DFT-PBEsol run on NiIn2 [Fddd], (010) surface, 4.7 Å film finished: surface energy = 1.0 J/m²
hybrid DFT (HSE06) run on InPd6Cr [P4/mmm, No. 123], neutral In-on-Cr antisite defect, supercell of 32 atoms finished: density of states within about 0.4 eV of the Fermi level = 0.547 states/eV per atom, spin polarisation near the Fermi level = 4.98 %, net spin moment of the cell = 3.023 μB, largest spin moment on one atom = 3.546 μB
hybrid DFT (HSE06) run on VLaOSe2(010) [C2/m, No. 12], 3.9 Å thick film finished: ionization energy = 5.6 eV
DFT (r2SCAN) run on MnAl12 [Im-3], Ag substituting for Mn, 1 in 4 finished: density of states within about 0.4 eV of the Fermi level = 0.309 states/eV per atom
DFT-PBEsol run on CuAuPt4(101) [P4/mmm, No. 123], 10.7 Å thick film finished: theoretical band gap = 0.0 eV
r2SCAN+D3(BJ) run on FrKCl2 [R-3m], (11-20) surface, 11.7 Å film finished: ionization energy = 5.8 eV
AM05 run on LaGaSe2 [Pm] finished: theoretical widest gap near the Fermi level = 0.340 eV, theoretical gap between filled and empty levels = 0.340 eV
mBEEF run on CuCaSb [P6_3/mmc, No. 194] (remark: doubtful: the average over energy may be far from the value at the Fermi level itself, and can even change the other way) finished: density of states within about 0.4 eV of the Fermi level = 0.164 states/eV per atom
DFT (r2SCAN) run on Ag2YLa(110) [Fm-3m, No. 225], 5.2 Å thick film finished: density of states within about 0.2 eV of the Fermi level = 1.262 states/eV per atom
DFT (r2SCAN) run on Pd4Rh(10-11) [R-3m, No. 166], 7.1 Å thick film (remark: doubtful: the average over energy may be far from the value at the Fermi level itself, and can even change the other way) finished: density of states within about 0.2 eV of the Fermi level = 1.767 states/eV per atom
MS-B86bl run on CuAg2Au5 [C2/m, No. 12] finished: density of states within about 0.4 eV of the Fermi level = 0.295 states/eV per atom
GLLB-SC run on Mo3W2S6Se4 [Cm, No. 8] (remark: doubtful) finished: electron effective mass = 0.72 electron masses
DFT (r2SCAN) run on Au3Ni3Te8 [R-3m, No. 166], Bi-for-Au substitution (6-fold site), sublattice concentration 1/6 finished: lattice constant a = 7.842 Å, lattice constant c = 20.29 Å, mean distance from the doped site to its 6 nearest neighbours = 3.086 Å, change in volume per atom = 2.607 %
hybrid DFT (HSE06) run on In3Ga5P8 [Cm], neutral In-on-Ga antisite (site 5 of 5), 48-atom cell finished: theoretical widest gap near the Fermi level = 1.728 eV, theoretical gap between filled and empty levels = 1.728 eV
optB88-vdW run on TlRbI2(10-10) [R-3m, No. 166], 8.7 Å thick film finished: ionization energy = 5.1 eV
DFT (r2SCAN) run on NiRh4(100) [I4/m, No. 87], 8.8 Å thick film finished: surface energy = 2.8 J/m²